1. amorphous In-Ga oxide (In:Ga = 2:1), O atom (bonded to 4 In at 2.16 to 2.23 Å), defect-free, quenched sample 8: r²SCAN (remark: such values missed their lab check; a learned potential made the glass) C_Q(¹⁷O) -3.70 MHz, electric field gradient asymmetry parameter 0.75
2. amorphous In-Ga-Zn-O (In:Ga:Zn = 2:3:1), O atom (bonded to 1 In and 2 Ga; 2.79 Å from the defect) at an O vacancy holding one H (charge -1; as H on metal; the missing O was bonded to 1 In, 1 Ga and 1 Zn; nearest metals In at 1.8 Å, Zn at 2.1 Å, Ga at 2.3 Å, In at 3.2 Å and In at 3.3 Å): r²SCAN (remark: such values missed their lab check; a learned potential made the glass; it may ionize in a larger cell; metals trap two of the electrons, and in HSE06 such forms are almost never as stable as charge +1; includes a lasting rearrangement of the glass) C_Q(¹⁷O) 5.48 MHz, electric field gradient asymmetry parameter 0.19
3. a single In adatom on θ-TaN(0001), with a full layer of NH in the places of the next N: transition-state theory on RPBE with rev-vdW-DF2's prefactor (remark: the same calculation in r2SCAN+rVV10 missed its lab check on barriers; an idealized termination; only a scale, as the barrier is under 3 kT) per-path rate constant for hopping in the lowest-barrier direction at 25 °C 1.1e+11 s⁻¹, per-path rate constant for hopping in the lowest-barrier direction at 100 °C 2e+11 s⁻¹, per-path rate constant for hopping in the lowest-barrier direction at 250 °C 3.9e+11 s⁻¹, per-path rate constant for hopping in the lowest-barrier direction at 400 °C 5.6e+11 s⁻¹
4. bare MgO(100) surface, ordered monolayer of the phosphonic acid C4H11O3P (R-PO(OH)2 → RPO3H* + H*, R = butyl, H* on a surface anion), coverage 3.79 molecules nm⁻², 1 per surface cell: BEEF-vdW on rev-vdW-DF2 geometries (remark: not checked against measurements) monolayer formation energy per molecule from the uncoated substrate and the vapor (negative values favorable) -1.94 eV
5. beta-Si3N4, germanium incorporated on the silicon sublattice neighboring carbon incorporated on the silicon sublattice, charge -1, spin 1/2, about C1 symmetry, nucleus: Si with 4 N at 1.73 to 1.77 Å, 2.99 Å from the atom with the most spin: HSE06 (remark: the isotropic part lacks core polarization) eigenvalue of A(²⁹Si) closest to zero -70.8 MHz, ²⁹Si principal hyperfine coupling constant (intermediate in magnitude) -70.9 MHz, largest-magnitude principal value of the ²⁹Si hyperfine tensor -83.4 MHz
6. single-silanol-terminated (101) surface of α-cristobalite SiO2 with a hydroxyl density of 4.9 nm⁻², etch step (*NH)Si(CH3)3 + HCl(g) → *NH2 + SiCl(CH3)3(g) (HCl breaking the last Si-N back bond), 1.63 nm² slab model: HSE06-D3(BJ)//r2SCAN+rVV10 computed electronic band gap of the thin slab prior to the step, with surface states included 6.24 eV, highest occupied orbital energy of the initial slab on the absolute vacuum scale -7.46 eV, energy of the lowest unoccupied state of the initial slab, referenced to vacuum -1.22 eV, computed electronic gap of the thin product slab (surface states included, no gas-phase products present) 6.97 eV, highest occupied energy level of the slab relative to vacuum after the reaction step and removal of any gaseous product -8.26 eV, E_LUMO − E_vac of the slab (after the step, any gaseous product desorbed) -1.29 eV
7. 3C-SiC [F-43m], Co on Si's site, 3C polytype, charge -2, spin 3/2, about Td symmetry, nucleus: Co with 4 C at 2.02 Å, part of the defect and with the most spin: HSE06 (remark: not checked against measurements) quadrupolar coupling constant CQ of ⁵⁹Co 0.00 MHz
8. WO2 on the Si-terminated tetragonal WSi2(112) surface at an initial O coverage of 12.9 atoms/nm², lateral cell area: 1.24 nm²: RPBE//rev-vdW-DF2 (remark: the same calculation in rev-vdW-DF2 missed its lab check on clean surfaces; the surface itself rearranges; the layer rearranges into a higher form than its reference, and a lower one may exist; may include a further rebuilding of the surface) ΔE_ads (negative for stable adsorption) -2.95 eV
9. interstitial H in non-crystalline In-Ga oxide of metal ratio In:Ga = 1:5, 180-atom cell, configuration 2: r2SCAN + transition-state theory (remark: a learned potential made the glass; not checked against measurements) H/D diffusivity ratio, DH/DD, at 100 °C 1.0, H/D diffusivity ratio, DH/DD, at 200 °C 1.0
10. HfC [Fm-3m, no. 225], pure shear stress on the (111) plane in the [11-2] direction: PBEsol (remark: past the first instability in r2SCAN) shear force per unit deformed area at 21% shear strain 40.4 GPa, shear force per unit deformed area at 24.5% shear strain 45.1 GPa, shear force per unit deformed area at 28% shear strain 49.3 GPa, shear force per unit deformed area at 31.5% shear strain 52.4 GPa, shear force per unit deformed area at 35% shear strain 54.8 GPa, shear force per unit deformed area at 38.5% shear strain 55.8 GPa
11. Br-for-OH exchanged (0.9 nm⁻²) reconstructed amorphous Al2O3 with OH, recoil ejection of Br from the surface, Br recoil perpendicular to and away from the surface, site 0.55 Å below the outermost atom, 1 Br–Al surface bond, cell area 1.11 nm², 0 K: HSE06 on r2SCAN geometries (remark: not checked against measurements; a learned potential made the glass) vertical dissociation energy for removing a neutral bromine atom at fixed geometry 4.92 eV
12. Co substituting for Ru at the Σ7 (321)[-111] symmetric tilt grain boundary in CsCl-type RuAl, Ru substitutional site, 1.2 Å off the boundary plane, 1 solute/1.00 nm²: r²SCAN (remark: not checked against measurements) bulk-to-segregation-site energy difference for the solute, substitutional in bulk RuAl as reference (negative = exothermic segregation) -0.06 eV
13. amorphous Nb2O5, reaction Nb-O + HBr → Nb-Br + H-O of one molecule with one Nb-O bond, at one 1.94 Å bond picked as typical, with the attacked Nb bonded to 7 O, and the leaving O to 2 Nb at an angle of 166° to the bond: PBE0-D3(BJ) on r2SCAN+rVV10 geometries (remark: barely checked against measurements; a learned potential made the glass; probably about 0.2 eV too low, to judge by coupled cluster on molecules; the search is unsure in glasses with a metal; the attacked bond doesn't fully break) transition state energy ETS (referenced to the free gas and pristine glass) 1.01 eV, reaction barrier measured from the molecule's most stable state beside the bond 0.19 eV
14. *(CH3)2NNH2 → *CH3N(CH2)NH2 + *H on Ir(111) predosed with chlorine to 7.8 atoms nm⁻², lateral cell area: 1.03 nm²: harmonic transition-state theory on rev-vdW-DF2 (remark: this method missed its lab check on clean surfaces' barriers; the search may have missed a lower arrangement of the layer; may be too fast, as any rise to the separated fragments isn't counted) log10 of the rate constant of the forward reaction in s⁻¹ at 200 °C 5.3, log10 of the rate constant of the forward reaction in s⁻¹ at 300 °C 6.6, log10 of the rate constant of the forward reaction in s⁻¹ at 400 °C 7.6
15. reaction of the HF2⁻ anion with SiH2(GeH3)–GeH3 (model compound for SiGe) that cleaves the Si–Ge linkage in water, no further explicit waters, etchant at 1 mol/L, associative path: PBE0-D3(BJ)/SMD//B3LYP-D4 (remark: this method missed its lab check; with so few waters the barrier may be far off; ωB97M-V's barriers for Ge and SiGe are far above those from measured etch rates) ΔG‡(25 °C, largest rise from reactants or any earlier minimum) 71.3 kJ mol⁻¹, log₁₀(k_TST/s⁻¹) per bond (25 °C, [etchant] = 1 M) 0.3
16. beta-Ga2O3 [C2/m, no. 12], missing oxygen atom neighboring calcium incorporated on the gallium sublattice, charge +3, spin 1, on the Ga site with 4 O at a mean 1.84 Å and the O site with 3 Ga at a mean 1.91 Å, about C1 symmetry, nucleus: O with 3 Ga at 1.85 to 1.98 Å, 2.59 Å from the atom with the most spin: r2SCAN on HSE06 geometries ¹⁷O quadrupole coupling constant 3.07 MHz, site spin magnetisation (Voronoi-cell integration) 0.139 electrons
17. clean TiN(100) surface after addition of 11.2 H/nm², recoil ejection of NH3 from the surface, 1.129 eV center-of-mass recoil of NH3 along the outward normal, with its N atom 0.49 Å below the highest atom and 1 N-Ti bond to the substrate, cell area 0.71 nm², T = 0 K, one trajectory: r2SCAN molecular dynamics (remark: may be off, as the trajectory didn't conserve energy well) maximum attractive force on the departing NH3 0.89 eV/Å, vertical displacement of NH3 at maximum force 0.45 Å, angle between the NH3 velocity and the surface normal at the moment of escape 14 deg, lateral center-of-mass kinetic energy of NH3 upon detachment from the surface 0.01 eV, internal kinetic energy E_kin,int of NH3 on clearing the surface 0.00 eV, slab kinetic energy at the moment of NH3 escape 0.03 eV
18. H/Si0.75Ge0.25(001)-(2×1) (covered except at the reacting site), band of the Si-Si stretch of SiH3 bonded to Si (mixed with the motion of the slab's own bonds; 2 modes per cell) at the reacting site after the step Si2H6(g) → SiH3* + SiH3* (at the two atoms of one dimer (bare Si and bare Si)), A_cell = 2.4 nm²: r2SCAN+rVV10 (remark: not checked against measurements; the product may have lower forms) infrared intensity per cell for polarization perpendicular to the surface 0.0 km/mol
19. NaCl-type Al0.67Sc0.33N with silicon substituting for 2.08% of the cations and carbon for 2.08% of the anions, stress-free, Al31Sc16SiCN47 SQS supercell, one configuration: r2SCAN+rVV10 (remark: not checked against measurements) a 4.214 Å
20. CsCl-type RuSi(110) slab with one Rh-for-Ru substitution 2.2 Å below its Ru/Si-terminated surface: rev-vdW-DF2 h_Rh above the clean-surface top atomic plane -2.22 Å, Δr(Rh) relative to the lattice site 0.01 Å, distance between Rh and the closest Si atom 2.50 Å, distance between Rh and the closest Ru atom 2.88 Å, Bader charge of the rhodium atom -0.73 e, largest shift in a host atom's position 0.08 Å
21. I adatom on Cl-precovered, Si-terminated TaSi2(10-12) (9.2 Cl/nm²), lateral cell area: 1.53 nm²: optB88-vdW//rev-vdW-DF2 (remark: the same calculation in rev-vdW-DF2 missed its lab check on clean surfaces; the surface itself rearranges; the layer has a lower arrangement that the search missed; may include a further rebuilding of the surface; the layer is metastable) ΔE_ads (negative for stable adsorption) -1.38 eV, weakening of adsorption relative to the clean surface (positive if weaker) 1.37 eV
22. aminated (001) surface of monoclinic HfO2 with 3.8 bridging NH2 and 3.8 bridging OH groups per nm², Mo atom (in F5Mo; bonded to 5 F, and to O of the surface) of reacted MoF6 (split into F5Mo (on O) and F (on Hf)), adsorbed at an areal density of 0.95/nm²: r2SCAN ΔSCF on r2SCAN+rVV10 geometries (remark: its lab check passed, but had no case like this; the surface is metastable, as it has a lower form; its calibration, in a metal, may not carry over; other products may be lower; less sure, as electrons probably drifted into a level that the hole pulls down; functionals disagree widely; less sure for a transition metal in a compound) EB(Mo 3d5/2) (adsorbate-free surface E_vac = 0, calibrated to one experimental line) 238.55 eV
23. clean (111) surface of gold, band of the umbrella of CH3 bonded to N (one mode per cell) at the reacting site after the step SiMe3(NMe2) → SiMe3* + NMe2*, A_cell = 1.2 nm²: r2SCAN+rVV10 (remark: such values missed their lab check in r2SCAN+rVV10; the real surface's full reconstruction is left out; the product may have lower forms) band position (harmonic approximation) 1404 cm-1, harmonic band position after H → D exchange 1027 cm-1
24. diffusion of the pair of substitutional B and a vacancy on Si sites along the (101) twin boundary in C54 TiSi2, lattice parameters labelled so that a < b < c: RPBE (remark: not checked against measurements) activation energy for migration along [010] 1.77 eV, activation energy for migration along [-101] 1.48 eV, minimum migration barrier over directions, relative to the bulk value 0.61 eV, migration barrier in the easiest direction minus the bulk's, plus the segregation energy -0.76 eV
25. bare Pnma-NiSi(010) (shortest cell edge along b), surface Ni atom (bonded to 4 Si, and to S of the adsorbate; 0.3 Å above the adsorbate-free surface's top heavy atom) beside intact adsorbed BuSH, adsorbed at an areal density of 0.89/nm²: PBEsol ΔSCF on r2SCAN+rVV10 geometries (remark: its lab check passed, but had no case like this; the thin slab distorts; the surface is metastable, as it has a lower form; its calibration, in a metal, may not carry over; at best metastable, as a reacted form is lower) Ni 2p3/2 binding energy (referenced to the Fermi level, calibrated to one measured line) 853.05 eV
26. CaF2 [Fm-3m], Y on Ca's site, net spin 1 μB at charge 0 and 0 μB at charge -1, in a metastable form at charge 0: HSE06 (remark: one charge is never the lowest (negative U); such values missed their lab check) emission linewidth at 0 K for hole capture by the -1 charge state 0.58 eV
27. Si(100)-(2×1) with every dimer capped by one OH and one H, the OH groups aligned on one side of the row, C atom (bonded to 3 H and N; one of 6 alike) of intact adsorbed Al(NMe2)3, adsorbed at an areal density of 0.85/nm²: r2SCAN ΔSCF on r2SCAN+rVV10 geometries (remark: its lab check passed, but had no case like this; the surface is metastable, as it has a lower form; at best metastable, as a reacted form is lower) EB(C 1s) (adsorbate-free surface E_vac = 0, calibrated to one experimental line) 289.76 eV
28. an O vacancy with added 2 H near the interface of amorphous La2O3 on amorphous SiO2, 0.5 Å into the amorphous La2O3 from interface 1: r²SCAN (remark: one site in one model; a metastable level in HSE06; the passivant doesn't stay bonded at the defect; includes a wider rearrangement of the stack; an unsure charge correction; the same calculation in HSE06 missed its lab check) +4/+3 CTL referenced to the VBM of amorphous La2O3 2.98 eV, +3/+2 CTL referenced to the VBM of amorphous La2O3 0.52 eV
29. Al–As oxidation by H2O2(aq) in AlAs modeled as the AlCl2(H2O)-AsH2 cluster, 3 additional explicit water molecules, 1 M etchant, stepwise oxidation: ωB97M-V/SMD//B3LYP-D4 (remark: this method missed its lab check; B3LYP-D4 and ωB97M-V disagree, so the saddle may be misplaced; probably too high, as this functional overestimates saddles with a long O-O bond; the metal has fewer neighbors than in many solids, so may react far more easily than its film; the metal may hold too few waters; ωB97M-V's barriers on metals are below measured ones) gas-phase electronic contribution to ΔG‡ at 25 °C 68.7 kJ mol⁻¹, implicit-solvent correction to the activation free energy at 25 °C 14.6 kJ mol⁻¹, ΔZPVE term in ΔG‡ (25 °C) -1.3 kJ mol⁻¹, thermal enthalpy component of the free energy barrier at 25 °C -2.9 kJ mol⁻¹, activation entropy term −TΔS‡ at 25 °C 7.1 kJ mol⁻¹
30. 2H-AlN, hydrogen in an interstitial position neighboring germanium incorporated on the aluminum sublattice, charge -1, spin 1/2, about Cs symmetry, nucleus: H with 1 Ge at 1.66 Å and 2 Al at 1.85 Å, part of the defect, 1.66 Å from the atom with the most spin: HSE06 (remark: this charge is never the stable one) weakest principal component of the ¹H hyperfine interaction -0.57 MHz, intermediate-magnitude principal value of the ¹H hyperfine tensor -0.71 MHz, strongest principal component of the ¹H hyperfine interaction 7.02 MHz
31. CHNH* → CH* + NH* on HfSi(210) (Si-term., b < c < a): harmonic transition-state theory on r2SCAN+rVV10//rev-vdW-DF2 (remark: the same calculation in rev-vdW-DF2 missed its lab check on barriers) log10 of the rate constant of the forward reaction in s⁻¹ at 200 °C 3.1, log10 of the rate constant of the forward reaction in s⁻¹ at 300 °C 4.9, log10 of the rate constant of the forward reaction in s⁻¹ at 400 °C 6.2, log10 of the reverse rate constant in s⁻¹ at 300 °C, per site at unit coverages -6.1
32. encounter complex of RuH2(PF3)3 and SiH2Cl2 en route to the oxidative-addition product RuH3(SiHCl2)(PF3)3 in the gas phase, spin-zero state: PBE0-D3(BJ)//ωB97X-D3(BJ) (remark: not checked against measurements) H − H(separated reactants) at 298 K -71.7 kJ mol⁻¹